When the nitrogen-nitrogen pair (N_{i}–N_{i}) in aluminium nitride (charge +1, spin 1/2, about C1 symmetry, nucleus: Al with 4 N at 1.87 to 1.88 Å, 2.76 Å from the atom with the most spin) is calculated with PBEsol on HSE06 geometries (remark: the isotropic part lacks core polarization), the a_iso(²⁷Al) is 34.7 MHz and the ²⁷Al anisotropic hyperfine constant b (A∥ = a + 2b) is 2.90 MHz. When the band of the O-H stretch of hydrogen-bonded OH bonded to Si (the 2nd highest in wavenumber of 3 such; one mode per cell) at the reacting site after the step O-H* + SiMe3(NEt2) → O-SiMe2(NEt2)* + CH4 on SiO2 (amorphous, surface OH: 4.1 nm⁻²) (1.5 nm² surface cell) is calculated with r2SCAN+rVV10 (remark: not checked against measurements; one small patch, and a learned potential made the glass; the product may have lower forms), the surface-normal component of the infrared intensity per cell is 0.0 km/mol. We ran rev-vdW-DF2 on atomic H adsorbed on Co/Si-terminated CoSi(100) precovered with 3.2 Me-amd per nm² (1.56 nm² cell, Me-amd: N,N'-dimethylacetamidinate) (remark: the layer rearranges into a lower form than its reference) and found that its net QTAIM charge on the adsorbate is -0.26 e, its change in surface work function after adsorption is 0.06 eV and its highest unscaled harmonic adsorbate frequency ω_max is 1809 1/cm. We ran binary-encounter-Bethe (BEB) theory on Hartree-Fock orbitals with an ωB97M-V threshold on gaseous GaOBr (name: bromooxogallium) (remark: this method missed its lab check) and found that its total electron ionization (EI) cross-section maximum is 8.16 Å². When the Si/Ti-terminated (210) face of TiSi with one sulfur atom substituted at a top-layer silicon site (cell axes ordered b < c < a) is calculated with BEEF-vdW on rescaled rev-vdW-DF2 geometries (remark: the same calculation in rev-vdW-DF2 missed its lab check on pure metals), the E_sub (S from H2S(g) − H2(g), Si to Si(s)) is -1.40 eV and the segregation energy relative to the equivalent site 5.0 Å below the surface (negative if this site is favored) is -1.79 eV. When hydrogen at an interstitial site in zinc telluride (total magnetic moment 0 μB for q = +1 and 1 μB for q = 0) is calculated with r2SCAN + one-dimensional multiphonon theory with HSE06 coupling (remark: one charge is never the lowest (negative U); other routes probably dominate; such values missed their lab check badly, and real capture can be far faster), the direct multiphonon hole capture cross-section at 300 K, charge state 0 is 5e-20 cm². When the MgO(100)-supported Nb_3 cluster (bare support) (lowest-energy structure lying parallel to the surface) is calculated with r2SCAN+rVV10, the shortest Nb-Nb bond length in the cluster is 2.31 Å, the shortest adsorbate–O(surface) distance is 2.25 Å, the cluster net charge from Bader analysis is -0.06 e, the total Hirshfeld spin moment of the cluster is 2.7 Bohr magnetons and the cluster–substrate binding energy excluding the relaxation of the detached cluster (positive = bound) is 3.56 eV. We ran r2SCAN+rVV10 on Ruddlesden-Popper Sr4Ti3O10 with 1 Ca for Sr in 2 formula units (stress-free, space group P1) (remark: not checked against measurements) and found that its average Sr bond length is 2.697 Å, its minimum bond length around Sr is 2.425 Å, its effective coordination number of Sr is 10.3, its greatest distance of any Sr atom from its ideal site is 0.05 Å, its average Ca bond length is 2.522 Å and its minimum bond length around Ca is 2.413 Å. When hydrolysis of the Si–O bond in the SiO2 cluster model SiF3-OSiH3 by H2O in aqueous solution (microsolvated by 4 additional waters, in pure water, associative channel) is calculated with r2SCAN-D4/SMD//B3LYP-D4 (remark: this method missed its lab check), the largest free energy barrier at 25 °C measured from the reactants or any preceding minimum is 30.5 kJ/mol and the common logarithm of the transition-state theory (TST) rate per bond per second in pure water at 25 °C is 7.5. When a single Si adatom on Ru(0001), with a full layer of H in fcc hollows is calculated with transition-state theory on RPBE with r2SCAN+rVV10's prefactor (remark: the same calculation in r2SCAN+rVV10 missed its lab check on barriers), the k_hop per path along the easiest direction (T = 25 °C) is 11 s⁻¹, the k_hop per path along the easiest direction (T = 100 °C) is 2700 s⁻¹, the k_hop per path along the easiest direction (T = 250 °C) is 1.4e+06 s⁻¹ and the k_hop per path along the easiest direction (T = 400 °C) is 4.7e+07 s⁻¹. When Zn2SnO4 (P4122) doped to 3.1×10²¹ cm⁻³ with Ge on the Sn sublattice (25% of sites) (periodic dopants in the neutral charge state, lattice vectors of the r2SCAN-relaxed undoped host, spin-orbit effects omitted) is calculated with HSE06 on r2SCAN geometries (remark: not checked against measurements), the conduction band velocity normalized to the undoped band's at the level one electron per dopant would reach (corrected for the dopant array's band folding) is 1, the spectral weight of the unfolded conduction band at the level corresponding to one electron per dopant is 98 %, the Ge contribution to the conduction band at the energy reached by filling it with one electron per dopant is 4.8 % and the projected weight of the undoped conduction band on the atom to be replaced, at the level one electron per dopant would reach is 6.1 %. We ran HSE on a rhenium atom occupying an aluminum lattice site in α-aluminum(III) oxide in R-3c (total magnetic moment 0 μB for q = +4 and 1 μB for q = +3) (remark: an unsure charge correction; such energies were too low in their lab check) and found that its vertical emission energy for radiative electron capture at charge state +4 is 6.48 eV and its vertical photoionisation energy for hole release from charge state +4 is 1.63 eV. When an O atom (bonded to 2 In and 2 Zn; 2.63 Å from the defect) at an O vacancy holding two H (charge +2; as one H on metal and a hydroxyl; the missing O was bonded to 3 In and 1 Zn; nearest metals In at 2.1 Å, In at 2.1 Å, Zn at 2.5 Å, In at 2.6 Å and Zn at 3.2 Å) in amorphous In-Ga-Zn-O (In:Ga:Zn = 2:1:3) is calculated with LAK on r2SCAN geometries (remark: such values missed their lab check; a learned potential made the glass), the electric quadrupole coupling constant C_Q of the O-17 nucleus is -2.41 MHz. We ran r²SCAN on P substituting for Al at the coincidence interface of RuAl(110) with Ti(0001) (one solute atom per 1.26 nm², matched at 10:18 surface cells, rotated by 5.3°, Ti strained by -2.2% and -4.2%) (remark: not checked against measurements; an idealized interface, with no sites tried inside the Ti) and found that its segregation energy at the most stable site, relative to a substitutional site in bulk RuAl (negative = favorable segregation) is -0.21 eV. We ran RPBE on Cl diffusion along the Σ9 (221)[1-10] symmetric tilt grain boundary in bcc Mo (remark: the same calculation in r2SCAN missed its lab check) and found that its E(substitutional Cl) − E(most stable Cl state there) is 0.18 eV, its energy of the Cl–vacancy pair on the Mo lattice sites above the Cl ground-state configuration there is 0.13 eV and its energy of interstitial or interstitialcy Cl above the most favourable Cl configuration there is 0.00 eV. We ran GGA-PBEsol on random substitution of copper by magnesium in copper in Fm-3m (12.0 for every 100 atomic sites of the perfect crystal) and found that its typical nearest-neighbour Mg–Mg separation is 2.78 Å, its typical separation of Mg from its nearest Cu neighbour is 2.54 Å and its typical nearest-neighbour Cu–Cu separation is 2.48 Å.